Computed values

Ti in #225
functional: PBEsol
K0: 114 GPa
experimental value: Ti (P63/mmc): bulk modulus = 107.3 GPa (300 K)